Simulation summary

Formula  System  Functional  Remark  +1/-1 CTL referenced to the VBM of amorphous InGaZnO4 [eV]
Ga on Si's site near the interface of amorphous SiO2 on amorphous InGaZnO4  1.0 Å into the amorphous SiO2 from interface 2, at a site bonded to 4 O  TASK  one site in one model; involves a charge at which the stack's own anions bond to each other; the same calculation in HSE06 missed its lab check  0.01